## K$_{2}$B$_{12}$F$_{12}$ (#15)
r²SCAN results
elastic stiffness C46: -1.6 GPa